Calculated properties

Q: What does r²SCAN+rVV10 give for a surface O atom (bonded to H and Sn, and to In of the adsorbate; donating an H bond to O; 0.1 Å above the adsorbate-free surface's top heavy atom) beside the adsorbed product of the step O-H* + InMe3 → O-InMe2* + CH4 on hydroxylated rutile SnO2(110), with 4.7 terminal OH and 4.7 bridging OH per nm² (coverage 0.78 per nm²) (remark: the product may have lower forms)?
A: The bond length O-H is 0.97 Å, the bond length O-Sn is 2.08 Å, the bond length O-In (to the adsorbate) is 2.25 Å and the hydrogen-bond length from H to its acceptor (donated to O) is 2.27 Å.

Task: estimate the r²SCAN+rVV10 result for a surface O atom (bonded to H and 3 Y; 0.6 Å below the adsorbate-free surface's top heavy atom) beside reacted acetylacetone (enol) (split into C5H7O2 (on Y) and H (on O)) on fluorinated bixbyite Y2O3(111), with 3.1 bridging F per nm² (coverage 0.52 per nm²) (remark: other products may be lower).
Answer: bond length O-H 0.97 Å, shortest bond length O-Y 2.33 Å and longest bond length O-Y 2.48 Å